r2SCAN ΔSCF on r2SCAN+rVV10 geometries run on α-quartz SiO2(0001) with 9.7 geminal silanols per nm², C atom (bonded to 2 H, C and Al; one of 3 alike) of intact adsorbed AlEt3, coverage 0.70 per nm² (remark: not checked against measurements) finished: C 1s chemical shift referenced to C attached to 2 H, C and Al in triethylaluminum (TEA) vapor = -0.99 eV, initial-state part of the C 1s shift (relative to C bonded to 2 H, C and Al in gaseous AlEt3) = -0.25 eV, final-state (screening) part of the C 1s shift (relative to C bonded to 2 H, C and Al in gaseous AlEt3) = -0.74 eV